Calculated properties

We ran HSE06 on Dy2(SO3)2(SO4)·2H2O (C2/c, No. 15) and found that its electronic permittivity is 2.71, its refractive index is 1.65, its birefringence is 0.082, its reflectance below the gap is 0.060 and its electronic polarisability is 21.2 Å³ per formula unit.

We ran r²SCAN on silver cadmium aluminum sulfide (AgCd2AlS4) (I-42m, No. 121) (evaluated at temperature T = 300 K) and found that its median free path (heat carriers) is 72 nm, its median speed (heat carriers) is 2.0 km/s and its median lifetime (heat carriers) is 34 ps.